## EuGe2O7Th in #5
r²SCAN results
unsigned quadrupole coupling constant (QCC) of Th: 2502 MHz
highest Th NQR frequency: 700 MHz
electric field gradient V_zz at Ge: 5.52 ×10²¹ V/m²
η of the EFG at Ge: 0.41
unsigned quadrupole coupling constant (QCC) of Ge: 26.1 MHz
highest Ge NQR frequency: 4.30 MHz

## chalcocyanite (CuO4S)
r²SCAN results
unsigned quadrupole coupling constant (QCC) of S: 4.84 MHz
highest S NQR frequency: 2.48 MHz

## K3Br2Cl in P-3m1
r2SCAN+rVV10 results
unsigned quadrupole coupling constant (QCC) of Cl: 1.31 MHz
highest Cl NQR frequency: 0.657 MHz

## Cu4Ni2Zr3 in #189
r²SCAN results
unsigned quadrupole coupling constant (QCC) of Ni: 23.9 MHz
highest Ni NQR frequency: 12.0 MHz

## GaHfRu2 in #123
r²SCAN results
unsigned quadrupole coupling constant (QCC) of Hf: 184 MHz
highest Hf NQR frequency: 39.5 MHz
electric field gradient V_zz at Ga: 3.20 ×10²¹ V/m²
η of the EFG at Ga: 0.00
unsigned quadrupole coupling constant (QCC) of Ga: 13.2 MHz
highest Ga NQR frequency: 6.62 MHz

## CsIn2ZrCl8 in P-1
r2SCAN+rVV10 results
unsigned quadrupole coupling constant (QCC) of In: 294 MHz
highest In NQR frequency: 48.8 MHz
electric field gradient V_zz at Zr: -2.80 ×10²¹ V/m²
η of the EFG at Zr: 0.06
unsigned quadrupole coupling constant (QCC) of Zr: 11.9 MHz
highest Zr NQR frequency: 3.57 MHz

## HfZrC in C2/m
r²SCAN results
unsigned quadrupole coupling constant (QCC) of Zr: 10.0 MHz
highest Zr NQR frequency: 2.84 MHz
electric field gradient V_zz at C: 0.22 ×10²¹ V/m²
η of the EFG at C: 0.12

## La2MnS5Sc in #36
r²SCAN results
unsigned quadrupole coupling constant (QCC) of Sc: 5.98 MHz
highest Sc NQR frequency: 1.25 MHz

## BaCl2O8 in #70
r²SCAN results
unsigned quadrupole coupling constant (QCC) of Cl: 2.28 MHz
highest Cl NQR frequency: 1.16 MHz

## Mg2GaSbO6 in R3
r²SCAN results
unsigned quadrupole coupling constant (QCC) of Sb: 19.8 MHz
highest Sb NQR frequency: 5.95 MHz

## Cu3In2PdZr2 in #115
r²SCAN results
unsigned quadrupole coupling constant (QCC) of Pd: 6.83 MHz
highest Pd NQR frequency: 2.05 MHz
electric field gradient V_zz at In: -1.93 ×10²¹ V/m²
η of the EFG at In: 0.91
unsigned quadrupole coupling constant (QCC) of In: 36.0 MHz
highest In NQR frequency: 5.58 MHz

## Mg2BN2Cl in Pbca
r²SCAN results
unsigned quadrupole coupling constant (QCC) of Cl: 5.21 MHz
highest Cl NQR frequency: 2.92 MHz

## Cl4LiU in #88
r2SCAN+U results
unsigned quadrupole coupling constant (QCC) of Cl: 10.6 MHz
highest Cl NQR frequency: 5.36 MHz

## Ag4I2BrCl in I-42m
r2SCAN+rVV10 results
unsigned quadrupole coupling constant (QCC) of Cl: 15.0 MHz
highest Cl NQR frequency: 7.51 MHz

## ordered SrCu2In0.5Ga1.5 in #115
r²SCAN results
unsigned quadrupole coupling constant (QCC) of In: 150 MHz
highest In NQR frequency: 25.0 MHz

## Au4GaSi3Sr2 in #115
r²SCAN results
unsigned quadrupole coupling constant (QCC) of Ga: 21.5 MHz
highest Ga NQR frequency: 10.7 MHz

## F2O2Zn in #13
r2SCAN+rVV10 results
unsigned quadrupole coupling constant (QCC) of O: 8.83 MHz
highest O NQR frequency: 2.65 MHz
electric field gradient V_zz at F: -4.45 ×10²¹ V/m²
η of the EFG at F: 0.02

## K5O2Br in Cmcm
r2SCAN+rVV10 results
unsigned quadrupole coupling constant (QCC) of Br: 2.16 MHz
highest Br NQR frequency: 1.12 MHz

## BCLi in #194
r²SCAN results
unsigned quadrupole coupling constant (QCC) of B: 2.85 MHz
highest B NQR frequency: 1.42 MHz
electric field gradient V_zz at C: 3.28 ×10²¹ V/m²
η of the EFG at C: 0.00

## C2Cr4GeIn in #187
r²SCAN results
unsigned quadrupole coupling constant (QCC) of Ge: 89.2 MHz
highest Ge NQR frequency: 14.9 MHz
electric field gradient V_zz at C: 0.12 ×10²¹ V/m²
η of the EFG at C: 0.00

## ordered CaNi2Ge0.5Si0.5 in #164
r²SCAN results
unsigned quadrupole coupling constant (QCC) of Ge: 69.2 MHz
highest Ge NQR frequency: 11.5 MHz
electric field gradient V_zz at Si: 5.62 ×10²¹ V/m²
η of the EFG at Si: 0.00

## LaAgIn in P-62m
r²SCAN results
unsigned quadrupole coupling constant (QCC) of In: 130 MHz
highest In NQR frequency: 21.5 MHz

## C8H8Br2CoN4 in #98
r2SCAN+rVV10 results
unsigned quadrupole coupling constant (QCC) of N: 3.38 MHz
highest N NQR frequency: 2.71 MHz
electric field gradient V_zz at Br: 14.4 ×10²¹ V/m²
η of the EFG at Br: 0.20
unsigned quadrupole coupling constant (QCC) of Br: 108 MHz
highest Br NQR frequency: 54.2 MHz

## GeLiN in #186
r2SCAN+rVV10 results
unsigned quadrupole coupling constant (QCC) of Ge: 77.6 MHz
highest Ge NQR frequency: 12.9 MHz
electric field gradient V_zz at N: -2.24 ×10²¹ V/m²
η of the EFG at N: 0.00
unsigned quadrupole coupling constant (QCC) of N: 1.11 MHz
highest N NQR frequency: 0.832 MHz

## BiGa2I6K in #146
r2SCAN+rVV10 results
unsigned quadrupole coupling constant (QCC) of Bi: 6.17 MHz
highest Bi NQR frequency: 1.03 MHz

## CaCs2O6Se2 in #166
r²SCAN results
unsigned quadrupole coupling constant (QCC) of Ca: 0.515 MHz
highest Ca NQR frequency: 0.110 MHz
electric field gradient V_zz at Se: -33.4 ×10²¹ V/m²
η of the EFG at Se: 0.00
electric field gradient V_zz at O: 13.5 ×10²¹ V/m²
η of the EFG at O: 0.06

## Ca2NiRhO6 in P21/c
r2SCAN+U results
unsigned quadrupole coupling constant (QCC) of Ni: 4.80 MHz
highest Ni NQR frequency: 2.43 MHz
electric field gradient V_zz at Rh: 0.99 ×10²¹ V/m²
η of the EFG at Rh: 0.86

## Br6NaV2 in #12
r2SCAN+U+rVV10 results
unsigned quadrupole coupling constant (QCC) of V: 4.05 MHz
highest V NQR frequency: 0.805 MHz

## ZrTi4N in C2/c
r²SCAN results
unsigned quadrupole coupling constant (QCC) of N: 0.169 MHz
highest N NQR frequency: 0.147 MHz

## I3NbO in #5
r2SCAN+rVV10 results
unsigned quadrupole coupling constant (QCC) of O: 1.21 MHz
highest O NQR frequency: 0.360 MHz

## ordered Mg0.5Zn0.5Se0.5S0.5 in #160
r²SCAN results
unsigned quadrupole coupling constant (QCC) of S: 5.59 MHz
highest S NQR frequency: 2.80 MHz

## SScZr in #129
r²SCAN results
unsigned quadrupole coupling constant (QCC) of Zr: 20.2 MHz
highest Zr NQR frequency: 6.07 MHz
electric field gradient V_zz at S: -1.46 ×10²¹ V/m²
η of the EFG at S: 0.00
unsigned quadrupole coupling constant (QCC) of S: 2.45 MHz
highest S NQR frequency: 1.23 MHz